Calculated properties

Within PW6B95-D3(BJ)//ωB97X-D3(BJ), the oxidative addition reaction [Ir(cod)(acac)] + Si2H6 → [Ir(SiH3)2(cod)(acac)] in the gas phase (acac: acetylacetonate, cod: 1,5-cyclooctadiene) (remark: the same calculation in ωB97M-V missed its lab check on transition metals' reaction enthalpies) is found to have a ΔHr(T = 298 K) of -74.2 kJ/mol.
Within r²SCAN, a Ga atom (bonded to 5 O; 3.95 Å from the defect) at an O vacancy (charge +2; the missing O was bonded to 3 In and 1 Zn; nearest metals In at 2.2 Å, In at 2.4 Å, Zn at 2.5 Å, In at 2.5 Å and Zn at 3.1 Å) in amorphous InGaZnO4 (remark: such values missed their lab check; a learned potential made the glass) is found to have a C_Q (e²qQ/h) of ⁷¹Ga of -15.7 MHz and an asymmetry parameter of the nuclear quadrupole interaction of 0.84.
the reaction Ru(cymene)(tmm)(g) + 4 CH3CH(CH3)OH(g) → Ru(s) + 4 CH3C(CH3)O(g) + 7 C2H4(g) (cymene: p-cymene, tmm: trimethylenemethane) was studied in RPBE//rev-vdW-DF2 (remark: this method missed its lab check, putting depositions too far uphill), where its reaction energy without zero-point or thermal corrections equals 2.95 eV, its reaction free energy ΔG(T = 200 °C, pi = 1 bar for each gas) equals -2.87 eV, its reaction free energy ΔG(T = 300 °C, pi = 1 bar for each gas) equals -3.93 eV and its reaction free energy ΔG(T = 400 °C, pi = 1 bar for each gas) equals -4.99 eV.
Within r2SCAN+rVV10, the reaction H2Se(g) → SeH* + H* (dissociative adsorption) at two neighbouring rebonded atoms at a step's foot (bare Si and bare Si) on otherwise H-covered Si(001)-2×1 with rebonded SB steps (4.73 nm² cell) (remark: this method missed its lab check on barriers) is found to have an activation barrier relative to the adsorbed state of 0.05 eV, an apparent barrier referenced to separated reactants of -0.25 eV, a reverse barrier of 2.74 eV and an overall activation energy, largest rise from any state to a later one of 0.05 eV.